Simulation summary

Compound; Space group; Method; Result; observed
orthorhombic Li5PS4Cl2; Amm2, no. 38; DFT-r2SCAN; "ρ 1.992 g/cm3; avg. NN distance rNN 2.218 Å; lattice constant a 7.158 Å; unit cell dimension b 10.37 Å; c lattice constant 5.952 Å; mean first-shell distance at the Li site 2.444 Å"; -
cubic lanthanum ferrite; Pm-3m, no. 221; DFT-PBEsol; "ρ 7.292 g/cm3; avg. NN distance rNN 2.063 Å; lattice constant a 3.809 Å; mean distance d_avg of the 6 nearest atoms from the Fe site 1.905 Å"; LaFeO3 (orthorhombic perovskite, Pbnm setting, Pnma): density 6.656 g/cm³ (X-ray density)
orthorhombic CsScSeTe; Fmmm, no. 69; DFT-PBE; "ρ 4.110 g/cm3; avg. NN distance rNN 2.938 Å; lattice constant a 7.450 Å; unit cell dimension b 12.56 Å; c lattice constant 13.28 Å; mean distance d_avg of the 4 nearest atoms from the Sc site 2.717 Å"; -
monoclinic VPtSe4; P2/m, no. 10; PBE+D3(BJ); "ρ 7.760 g/cm3; avg. NN distance rNN 2.506 Å; lattice constant a 5.351 Å; unit cell dimension b 3.571 Å; c lattice constant 6.292 Å; lattice angle β of the conventional cell 90.22 °"; -
rhombohedral ordered HgSe0.2Te0.8; R3m, no. 160; DFT-PBEsol; "ρ 7.899 g/cm3; avg. NN distance rNN 2.772 Å; lattice constant a 4.561 Å; c lattice constant 55.74 Å; mean distance d_avg of the 4 nearest atoms from the Hg site 2.792 Å"; -
LiTaO3; R-3c; DFT (LDA); "ρ 7.691 g/cm3; avg. NN distance rNN 1.931 Å; lattice constant a 5.109 Å; mean distance d_avg of the 6 nearest atoms from the Ta site 1.960 Å"; "a = 5.22, c = 13.763 Å (trigonal); LiTaO3 (3m, R3c): density 7.45 g/cm³ (single crystal)"
PbSi4C5; I-4; DFT-PBEsol; "ρ 5.449 g/cm3; avg. NN distance rNN 1.924 Å; lattice constant a 7.139 Å; c lattice constant 4.540 Å; mean distance d_avg of the 4 nearest atoms from the Pb site 2.220 Å"; -
orthorhombic Co2PtPd; Pmmm, no. 47; DFT-PBEsol; "ρ 13.52 g/cm3; avg. NN distance rNN 2.622 Å; lattice constant a 2.644 Å; unit cell dimension b 3.681 Å; c lattice constant 5.291 Å; mean distance d_avg of the 12 nearest atoms from the Co site 2.631 Å"; -
tetragonal magnesium metaphosphate; P42/mnm, no. 136; DFT-PBEsol; "ρ 4.168 g/cm3; avg. NN distance rNN 1.738 Å; lattice constant a 4.243 Å; c lattice constant 8.064 Å; mean distance d_avg of the 6 nearest atoms from the P site 1.735 Å"; MgP2O6 (amorphous): density 2.43 g/cm³ (melt-quenched glass)
Ni3Cd2Ga; P4/mmm; DFT-PBE; "ρ 9.064 g/cm3; avg. NN distance rNN 2.604 Å; lattice constant a 2.952 Å; c lattice constant 9.892 Å; mean distance d_avg of the 14 nearest atoms from the Cd site 2.897 Å"; -
cubic vanadium diselenide; Pa-3, no. 205; PBE+D3(BJ); "ρ 5.975 g/cm3; avg. NN distance rNN 2.511 Å; lattice constant a 6.147 Å; d_min(V–any atom) 2.565 Å"; -
tetragonal NiPdGe; P4/nmm, no. 129; DFT-r2SCAN; "ρ 9.742 g/cm3; avg. NN distance rNN 2.393 Å; lattice constant a 3.610 Å; c lattice constant 6.220 Å; mean distance d_avg of the 12 nearest atoms from the Ni site 2.596 Å"; density 9.74 g/cm³ (PbFCl type, X-ray density, X-ray diffraction), a = 3.595, c = 6.272 Å (PbFCl type, X-ray diffraction)